Calculated properties

According to transition-state theory on rev-vdW-DF2//r2SCAN+rVV10, the reaction CH3* + H* → CH4(g) (recombinative desorption) at two top atoms that surface each other across a trough (Si-CH3 and Ge-H) on Si(110) slab with the remaining surface sites capped by H atoms (1.25 nm² supercell) (remark: r2SCAN+rVV10 missed its lab check on barriers) has a log10 of the rate constant of crossing the barrier in s⁻¹ (from the start of the path, 400 °C) of -4.4, a log10 of the rate constant of crossing the barrier in s⁻¹ (from the start of the path, 600 °C) of -0.4, a log10 of the rate constant of crossing the barrier in s⁻¹ (from the start of the path, 800 °C) of 2.1 and a log10 of the rate constant of crossing the barrier in s⁻¹ (from the start of the path, 1000 °C) of 3.9.
At the transition-state theory on r2SCAN+rVV10 level, the reaction GeCl2(g) → GeCl2* (addition to dangling bonds; the Ge atom bridges the two sites) at the two atoms of the upper terrace's last dimer (bare Si and bare Si) on H-covered Si(001)-(2×1) with rebonded SB step edges, apart from the reacting sites (4.73 nm² surface cell) (remark: this method missed its lab check on barriers; a lower path may exist) shows a lg(k/s⁻¹), adsorbed state → TS, at 400 °C of 10.0, a lg(k/s⁻¹), adsorbed state → TS, at 600 °C of 10.6, a lg(k/s⁻¹), adsorbed state → TS, at 800 °C of 11.0 and a lg(k/s⁻¹), adsorbed state → TS, at 1000 °C of 11.2.